a free-standing (110) film of 8 cation layers cut from polar orthorhombic (Pca21) ZrO2, polar axis c, at -3% biaxial strain, bare / r2SCAN+rVV10 (remark: not checked against measurements) / energy of the bulk counterpart under the same strain above the strain-free bulk P21/c phase: 117.8 meV per cation
4H-SiC (0001̄) surface with the remaining sites H-covered, reaction SiCl3CH3(g) → SiCl2CH3* + Cl* (dissociative adsorption) at two neighbouring top atoms (bare C and bare C), surface cell area 0.98 nm² / r2SCAN+rVV10 (remark: this method missed its lab check on barriers; a spin crossing wasn't calculated) / activation energy from the adsorbed state: 1.10 eV / apparent barrier referenced to separated reactants: 0.67 eV / ΔE‡_rev: 3.04 eV / energetic span of the reaction path (largest rise from any state to a later one): 1.10 eV
H-Si(110) surface with each top Si atom singly terminated, etch step (*Si)(*SiH)2SiH + HBr(g) → (*Si)(*SiH)2SiBr + H2(g) (HBr replacing H), 1.25 nm² supercell / r2SCAN+rVV10 / difference in outward supercell dipole between the transition state and the starting surface (TS minus surface): -0.45 e Å / Hirshfeld atomic charge q(Si) of the reacting atom at the TS: 0.14 e / Hirshfeld atomic charge q(Br) of the reacting atom at the TS: -0.22 e / dipole moment change Δμz per cell (z pointing out of the surface, after minus before the step, any volatile product removed): -0.12 e Å
amorphous SiO2 with 4.1 OH per nm², etch step (*O)2SiF(OH) + HF(g) → (*O)SiF2(OH) + *OH (HF breaking the Si-O back bond), at a site where one Si atom starts bonded to F at 1.59, O at 1.59, O at 1.61, O at 1.63 Å, 1.45 nm² cell / transition-state theory on ωB97M-V//r2SCAN+rVV10 (remark: r2SCAN+rVV10 missed its lab check on barriers; a higher saddle may lie on the way; one patch of a glass that a learned potential made; one site of one small amorphous model; the reference surface relaxed to a lower form; the surface is metastable, as it has a lower form) / base-10 logarithm of the forward rate per unoccupied site in s⁻¹, from the gas at 1 Torr, 250 °C: -1.9 / base-10 logarithm of the forward rate per unoccupied site in s⁻¹, from the gas at 1 Torr, 600 °C: -0.1 / log10 of the surface reaction rate constant in s⁻¹ at 25 °C, from the adsorbed state: -6.6 / log10 of the surface reaction rate constant in s⁻¹ at 250 °C, from the adsorbed state: 1.5 / log10 of the surface reaction rate constant in s⁻¹ at 600 °C, from the adsorbed state: 5.7
gas-phase ion-pair formation e⁻ + TiF2(NMe2)2 → TiF2(NMe2)⁺ + NMe2⁻ + e⁻ / B2GP-PLYP-D3(BJ)//ωB97X-D3(BJ) (remark: not checked against measurements) / 0 K thermochemical limit for the reaction: 10.19 eV
gas-phase reaction HfCpCl3 + SiF(OH)(OSiH3)2 → Hf(OSiF(OSiH3)2)Cl3 + CpH, second reactant: a molecular model of a silanol beside a fluoride; surface modeled: silica / r2SCAN-D4//ωB97X-D3(BJ) (remark: not checked against measurements) / enthalpy change from reactants to products at 298 K: 3.7 kJ mol⁻¹
Al(CH₃CH(CH₂)CH₃)2Cl* decomposition to Al(CH₃CH(CH₂)CH₃)Cl* and CH₃CH(CH₂)CH₃* on the Al-terminated (110) surface of Al₃Ta / harmonic transition-state theory on optB88-vdW//rev-vdW-DF2 (remark: the same calculation in rev-vdW-DF2 missed its lab check on barriers; a pose with a barely broken bond is lower) / log₁₀ of the forward rate constant kf (s⁻¹) at 200 °C: 10.9 / log₁₀ of the forward rate constant kf (s⁻¹) at 300 °C: 11.2 / log₁₀ of the forward rate constant kf (s⁻¹) at 400 °C: 11.4
cleavage of chlorine from surface-bound SiClI₃, with SiI₃ and Cl both staying adsorbed, on tetragonal WSi₂(112) terminated by silicon / rev-vdW-DF2 / d(Cl–Si) at the transition state for the bond being cleaved: 3.05 Å / imaginary frequency of the transition state (magnitude, rigid slab): 31 1/cm / transition-state net Bader charge of the adsorbate: -1.08 e / zero-point vibrational energy correction to the forward reaction barrier: -0.01 eV
zinc-blende SiGe (F-43m), N on Si's site, an ordered alloy, net spin 0 μB at charge +1 and 1 μB at charge 0 / r2SCAN (remark: such values missed their lab check) / structural relaxation energy of the q = +1 state from the atomic positions of the q = 0 state: 0.04 eV / Huang–Rhys factor on the q = +1 potential energy surface, starting from the q = 0 structure: 1.4 / effective harmonic phonon energy of the q = +1 potential energy curve in the +1/0 configuration coordinate diagram: 27 meV / structural relaxation energy of the q = 0 state from the atomic positions of the q = +1 state: 0.04 eV / Huang–Rhys factor on the q = 0 potential energy surface, starting from the q = +1 structure: 1.4 / effective harmonic phonon energy of the q = 0 potential energy curve in the +1/0 configuration coordinate diagram: 27 meV
[Mo(OH)₅(H₂O)]⁻ dissolved in water, distorted octahedral, triplet / ωB97M-V/SMD//B3LYP-D4 with no outer waters / smallest Mo–O(hydroxide) Wiberg bond index (WBI): 0.52 / max. WBI(Mo–OH): 0.80 / WBI for the Mo–O_water bond: 0.21
alpha-Al2O3 (R-3c), vacancy of O next to a vacancy of O, charge +1, spin 1/2, about Ci symmetry, nucleus: O with 4 Al at 1.83 to 2.01 Å, 3.57 Å from the atom with the most spin, mean of 2 alike / r2SCAN on HSE06 geometries (remark: in a test radical the isotropic part was over 25% off the all-electron value) / a_iso(¹⁷O): -8.95 MHz / electron–nuclear dipolar coupling constant T for ¹⁷O (A∥ = A_iso + 2T): -1.87 MHz
SiI adsorbed on Mo(321) / rev-vdW-DF2 / nearest surface Mo distance from adsorbate Si: 2.46 Å / Si–I bond length in the adsorbate: 2.48 Å
amorphous Si₃N₄ with 4.3 NH₂ and 4.3 NH per 100 Å² of surface, MoCl5 adsorbed on a full inhibitor layer of methanesulfonic acid (bound by MeSO3H + NH2* → CH3SO3* + NH3; 3.4 per nm²), less one molecule per cell,, 1.16 nm² surface unit cell / r2SCAN+rVV10 (remark: not checked against measurements; one patch of a glass that a learned potential made; the slab has a lower form) / molecular adsorption energy (negative if bound): -1.10 eV
bare W(110), reaction [C4H11O3P]* + Ru(tmm)(CO)3 → [C4H11O3P]Ru(tmm)(CO)2* + CO (Ru(tmm)(CO)3 = tricarbonyl(trimethylenemethane)ruthenium) at a full inhibitor layer of butylphosphonic acid (bound by BuPO3H2 → PC4H10O3* + ½ H2; 5.4 per nm²), 1.48 nm² cell / rev-vdW-DF2//r2SCAN+rVV10 (remark: not checked against measurements; from a constrained structure, not a true saddle) / transition-state energy referenced to the reactants at infinite separation: 6.47 eV / activation barrier from the adsorbed state: 6.84 eV
a free-standing (010) film of 8 cation layers cut from non-polar orthorhombic (Pbcn) HfO2, indexed on a 4.9 × 5.7 × 5.2 Å cell, bare / r2SCAN+rVV10 (remark: this method missed its lab check) / (d_1,2 − d_bulk)/d_bulk for cation planes numbered from the surface (mean over both sides of the slab): -2.0 % / (d_2,3 − d_bulk)/d_bulk for cation planes numbered from the surface (mean over both sides of the slab): -0.4 % / (d_3,4 − d_bulk)/d_bulk for cation planes numbered from the surface (mean over both sides of the slab): -0.2 % / (d_4,5 − d_bulk)/d_bulk for cation planes numbered from the surface (mean over both sides of the slab): -0.1 %
Mo-site Sc in free-standing 2H-MoTe₂ single layer / rev-vdW-DF2 (remark: not checked against measurements) / neutral-state formation energy with hcp scandium and body-centred cubic molybdenum as the reference phases: -0.48 eV
gas-phase ion-pair formation e⁻ + Ge(OH)(OiPr) → Ge(OiPr)⁺ + OH⁻ + e⁻ / r2SCAN-D4//ωB97X-D3(BJ) (remark: not checked against measurements) / 0 K thermochemical limit for the reaction: 9.17 eV
short-circuited W(110)/Pca2_1-Hf₀.₅Zr₀.₅O₂(001)/W(110) heterostructure, thickness 8 cation layers, ordered alloy, bcc-W strained to the film's in-plane lattice, single domain, abrupt interfaces, cubic fluorite as the polarization reference, top interface enriched by 1/6 O per outermost cation, polarization pointing down / LDA on r2SCAN+rVV10 geometries (remark: the same calculation in HSE06 missed its lab check) / electron Schottky barrier height with polarization pointing away from the interface: 1.31 eV / φBn at the interface where P points from the film into the electrode: 1.55 eV / hole injection barrier at the electrode from which the polarization points away: 2.69 eV / p-type Schottky barrier with polarisation pointing towards the interface: 2.44 eV
amorphous gallium-zinc oxide (2:1 Ga:Zn), H atom (neighbours Ga at 1.63 Å (which has 4 O), Zn at 1.66 Å (3 O); nearest O at 2.55 and 2.62 Å) at an O vacancy holding one H (charge 0; as H on metal; the missing O was bonded to 2 Ga and 1 Zn; nearest metals Zn at 1.8 Å, Ga at 1.8 Å, Ga at 2.4 Å, Ga at 3.0 Å and Ga at 3.3 Å) / HSE06 on r2SCAN geometries (remark: a learned potential made the glass; this form is never the stable one in HSE06) / s-orbital spin population in the atom's PAW sphere: 0.001 electrons
argutite (GeO₂), As replacing O / HSE06 / As–Ge nearest-neighbour bond length for charge 0: 2.18 Å / As off-site displacement, q = 0: 0.41 Å / As–Ge nearest-neighbour bond length for charge -1: 2.18 Å / As off-site displacement, q = -1: 0.65 Å
Br-atom loss on electron ionization of gaseous RhBr₄ (products: RhBr₃⁺ + Br + 2 e⁻) / PBE0-D3(BJ)//ωB97X-D3(BJ) (remark: not checked against measurements; a ground state's spin is unsure) / 0 K thermochemical limit for the reaction: 10.99 eV
monoclinic HfO₂(010) slab contacted on both sides by TiN(001), Hf atom (bonded to 3 O at 1.92 to 2.04 Å and 1 N at 1.95 Å; bonded to the added N; 3.0 Å into the monoclinic HfO2(010) from the electrode's outer plane) at N on O's site (2.1 Å into the monoclinic HfO2(010) from the electrode's outer plane) in a stack / r2SCAN ΔSCF (remark: atoms' shifts narrowly missed their lab check; one small model of the interface; the stack has a lower, rebuilt form; includes a wider rearrangement of the stack; atoms move off their sites; without the defect, a final state screened by an electron from the metal, up to 1 eV under the poorly screened one; a final state screened by an electron from the metal, up to 1 eV under the poorly screened one; the frozen core made Hf's shifts 21% too large in test molecules) / Hf 4f chemical shift relative to the same atom in the absence of the defect: -0.43 eV
amorphous InGaZnO₄ quenched at 270 K/ps, Zn atom (bonded to 4 O; 2.62 Å from the defect) at interstitial H (charge +1; as a hydroxyl; nearest metals Zn at 2.6 Å, Zn at 2.6 Å, Zn at 2.7 Å, In at 2.9 Å and Ga at 3.1 Å) / LAK on r2SCAN geometries (remark: such values missed their lab check; a learned potential made the glass; the sign means little, as η is near 1) / zinc-67 quadrupolar coupling C_Q: -21.6 MHz
three-step Ru(butadiene)(ethylbenzene)/HI/H₂ thermal ALD process for Ru on Ru(0001), doses: 10 Pa for 2 s then 100 Pa for 10 s then 100 Pa for 10 s, with 5 s purges, PhEt: ethylbenzene / a mean-field microkinetic model on r2SCAN+rVV10//rev-vdW-DF2 (worse than guessing on published processes) (remark: this model missed its lab check; the precursor already loosens a ligand as it lands; the model has no sink for the precursor's carbon, so any that stays limits growth; no growth of Ru, with solid C favoured; that may be false, as this functional puts deposition too far uphill) / net Ru atom uptake per ALD cycle at 100 °C: 0.00 atoms/nm² / net Ru atom uptake per ALD cycle at 200 °C: 0.00 atoms/nm²